Calculated properties

| Crystal | System | Functional | Remark | Result |
|---|---|---|---|---|
| interstitial oxygen near the interface between amorphous Al2O3 and the underlying amorphous In3GaZn2O8 | 2.7 Å into the amorphous In3GaZn2O8 from interface 1, bonded to 1 In + 1 O + 1 Zn at charge +1, bonded to 2 Ga + 1 In at charge -2 | hybrid DFT (HSE06) | one site in one model; the glass itself may hold the carrier; the defect moves or rebonds away from this site; not converged with the cell's size; this method missed its lab check | transition level above valence band of amorphous In3GaZn2O8 (0/-2) 1.64 eV; transition level below conduction band of amorphous In3GaZn2O8 (0/-2) 0.62 eV; transition level above valence band of amorphous Al2O3 (0/-2) 1.48 eV; transition level below conduction band of amorphous Al2O3 (0/-2) 3.96 eV |
| substitutional C on an O site near the amorphous HfO2/amorphous In3GaZn2O8 interface | 2.5 angstroms inside the In3GaZn2O8 (amorphous) from interface 1 | DFT (r2SCAN) | one site in one model; a metastable level in HSE06; the glass itself may hold the carrier; includes a wider rearrangement of the stack; its depth differs with its charge; the same calculation in HSE06 missed its lab check | transition level above valence band of amorphous In3GaZn2O8 (+3/+2) 1.12 eV |